Computed values

ScRhPdPb in I-4m2 | isotropic Eliashberg theory in PBEsol | superconducting temperature by isotropic Eliashberg theory 0.0 K
Li2PdPt in Pnma | r2SCAN+rVV10 | root-mean-square Fermi velocity 8.37 10⁵ m/s | resistivity times mean free path 10.5 10⁻¹⁶ Ω m² | resistivity times mean free path, along the best axis 6.8 10⁻¹⁶ Ω m² | resistivity times mean free path, along the worst axis 39.3 10⁻¹⁶ Ω m² | highest plasma frequency of any direction 7.99 eV | difference between the highest and the lowest plasma frequency 4.92 eV
PdTe3Se2 in P-3m1 | r2SCAN+rVV10 | width of the hyperbolic range of photon energy 0.00 eV | chroma C* 1 | lightness L* 87 | redness a* 0.00 | yellowness b* 1 | least plasma energy over polarisations 1.35 eV
Cs2NaGaP2 in Ibam | r2SCAN+rVV10 (remark: without LO-TO splitting) | top optical phonon 291 cm⁻¹
ScHfIr2 in Fm-3m | DFT (r2SCAN) | net moment 0.00 μB per atom
BiCH3Cl2 in Cm | DFT (r2SCAN) | frequency of ²⁰⁹Bi's highest NQR line 312.8 MHz
PbSnI4 in C2/m | DFT (r2SCAN) | mean electron mass 0.39 electron masses
Sr2GaTaO6 in I4/m | r2SCAN+rVV10 | hole mass in the heaviest direction 2.70 mₑ | holes' distance to the next band at their edge 0.00 eV | electrons' least distance to the next band, among the states near their edge 0.00 eV | holes' least distance to the next band, among the states near their edge 0.00 eV | distance from the electrons' edge to the other spin's 0.00 eV | distance from the holes' edge to the other spin's 0.00 eV
NbCrSi in P-62m | DFT (PBE) | spin polarisation of the current, negative for the minority spin 0.0 %
Na2CuAs in Cmcm | r2SCAN, of the electrons alone, at long wavelengths | birefringence 1.107 | refractive index 3.072
CaMgGe in Pnma | r2SCAN+rVV10 | mean electron mass 0.56 electron masses
Ba3BN2I3 in Pmm2 | DFT (r2SCAN) | net moment 0.00 μB per atom
Sr5As3 in P63/mcm | r2SCAN+rVV10 | density 4.39 g/cm³ | energy above competing phases -22 meV/atom | cohesive energy 3.66 eV/atom | states at Fermi level 0.04 per eV per atom
Li3PrBi2 in P-3m1 | PBEsol, Reuss's bound at 300 K | Reuss bulk modulus at 300 K by PBEsol 37.5 GPa
LaPdH3 in Pm-3m | DFT (r2SCAN) | energy of formation -0.57 eV per atom
NaH in Fm-3m | DFT (r2SCAN) | energy of formation -0.29 eV per atom [experiment: formation enthalpy = -56.3 kJ/mol (rock-salt, 298 K)]